First-principles data

stepped Rh(211) with one Rh atom at a depth of 2.2 Å replaced by In by BEEF-vdW on rescaled rev-vdW-DF2 geometries (remark: the same calculation in rev-vdW-DF2 missed its lab check on pure metals) -> substitution energy (In taken from gaseous InH3 minus 3/2 H2, Rh returned to solid Rh) -2.54 eV, segregation energy (from the like site 4.5 Å deep, negative if this site is favored) -0.36 eV